Computed values

[LDA on r2SCAN+rVV10 geometries] a free-standing (011) film of 8 cation layers cut from monoclinic (P21/c) Hf0.5Zr0.5O2, Hf and Zr in alternate planes, with 2 × (O replaced by 2 F) on each face per 38 Å² cell (remark: not checked against measurements): surface energy (mean of both faces, relative to the crystal and free HF and H2O at 0 K) = -0.4 J/m2, energy relative to the bulk monoclinic (P21/c) phase and free HF and H2O at 0 K = -118.3 meV per cation, energy change from the bare film (per O replaced by 2 F, taking up HF and giving off H2O, negative if favorable) = -2.534 eV, magnitude of the difference between its faces' vacuum levels = 0.01 eV